First-principles data

Formula; Theory; Remark; Result
lithium tantalate (11-20) [R3c] on a nickel disilicide (110) [Fm-3m] substrate; r²SCAN+rVV10; "carriers leaked into the film; an idealized interface; this method failed its lab check"; "inverse interface capacitance 1/Ci (ions frozen) -2.1 m²/F; frozen-ion interfacial contribution to the equivalent oxide thickness -0.7 Å"
AlGaN2(000-1) contacted by TaPd2; r²SCAN with HSE06 band edges; this method failed its lab check; "n-type Schottky barrier 2.12 eV; p-type Schottky barrier 2.06 eV"